Computed values

| crystal | space group | case | theory | result |
|---|---|---|---|---|
| TaMo2Se6 | Cm, monoclinic | -0.8% biaxial strain parallel to (001) | r2SCAN+D3(BJ) | density of states N(E) averaged over approximately E_F ± 0.2 eV 0.378 states/eV per atom; E_strained − E_unstrained 1.977 meV per atom; mean in-plane stress σ_∥ (positive = tensile) -1.772 GPa |
| TiZrTaSe6 | P3m1, trigonal | +3% biaxial strain parallel to (0001) | SCAN | density of states N(E) averaged over approximately E_F ± 0.2 eV 0.423 states/eV per atom |